{"formula": "Ni₂FeTaO₆", "sg": "#146", "xc": "HSE06 hybrid DFT", "magnitude of the largest Fe magnetic moment within atomic spheres [Bohr magnetons]": 3.98, "magnitude of the largest Ni magnetic moment within atomic spheres [Bohr magnetons]": 1.71, "magnitude of the largest O magnetic moment within atomic spheres [Bohr magnetons]": 0.13}